The band of the antisymmetric deformation of CH3 bonded to N (12 modes per cell) at the reacting site after the step O-H* + Mo(NMe2)4 → O-Mo(NMe2)3* + HNMe2 on α-cristobalite SiO2(101) with a single-silanol density of 4.9 nm⁻² (supercell cross-section 1.6 nm²) was studied in r2SCAN+rVV10 (remark: such values missed their lab check in r2SCAN+rVV10; the product may have lower forms), where its intensity-weighted average harmonic wavenumber equals 1475 cm^-1 and its harmonic frequency ω of the deuterated analog (D for H) equals 1061 cm^-1.